Simulation summary

Compound & Space group & System & Method & Heat of solution of Zr [eV] & Heat of solution of Zr at saturation [eV] & Change of volume by one atom of Zr [Å³] \\
\hline
B2 FeSi & - & dilute Zr solute & r2SCAN meta-GGA & 0.40 & 2.22 & 10.8 \\
beta-WB & Cmcm & dilute Zr solute & r2SCAN meta-GGA & -1.38 & 0.77 & 4.3 \\
Ti2InN & P63/mmc & dilute Zr solute & r2SCAN meta-GGA & -0.62 & 0.31 & 6.5 \\
Ti6CN & P-31c & dilute Zr solute & r2SCAN meta-GGA & 0.39 & 0.41 & 5.4 \\
Ti3B4 & Immm & dilute Zr solute & r2SCAN meta-GGA & 0.36 & 0.43 & 5.8 \\
TiNb5C6 & C2/m & dilute Zr solute & r2SCAN meta-GGA & -1.93 & 0.19 & 3.2 \\